compound, system, method, remark, result
pristine p(2×2)-reconstructed Si(100) with buckled dimers, "C atom (bonded to O and Co; one of 2 alike) of intact adsorbed CoCp(CO)2, at a coverage of 0.85/nm²", r2SCAN on r2SCAN+rVV10 geometries, "partly dissociated, with a bond stretched by over 18%; less sure, as electrons probably drifted into a level that the hole pulls down", "QTAIM charge of C in the presence of the core hole, including the hole's charge 0.36 e; Bader electrons gained by the adsorbate upon core-hole creation (overestimates the charge transfer) 0.41"
O vacancy near the amorphous HfO2/amorphous In3GaZn2O8 interface, "a-In3GaZn2O8 side, 0.7 Å from interface 2, local coordination 1 Hf + 3 In", r2SCAN, one site in one model; one charge is only metastable; the glass itself may hold the carrier; not converged with the cell's size; a lower structure may be missing; the same calculation in HSE06 missed its lab check, (+2/+1) charge transition level above the VBM of amorphous In3GaZn2O8 2.05 eV; (+2/0) charge transition level above the VBM of amorphous In3GaZn2O8 1.67 eV
amorphous In-Ga-Zn oxide (In:Ga:Zn = 2:2:1), "O atom (bonded to 1 In and 2 Ga; 3.26 Å from the defect) at interstitial H (charge +1; as a hydroxyl; nearest metals Ga at 2.5 Å, In at 2.7 Å, Ga at 2.8 Å, Zn at 2.8 Å and In at 2.9 Å)", r2SCAN, such values missed their lab check; a learned potential made the glass, ¹⁷O quadrupolar coupling constant C_Q 4.34 MHz; electric-field-gradient (EFG) asymmetry η 0.46
dissociation of adsorbed cyclo[C(CHC)CHCHCHCHCH] into cyclo[C(CC)CHCHCHCHCH]* and H* on Ru(10-15), -, harmonic transition-state theory on rev-vdW-DF2, this method missed its lab check on barriers, "log10 of the forward rate coefficient in s⁻¹ at 200 °C 6.2; log10 of the forward rate coefficient in s⁻¹ at 300 °C 7.5; log10 of the forward rate coefficient in s⁻¹ at 400 °C 8.4; log10(k_rev/s⁻¹) at 300 °C, per site at unit coverages 6.7"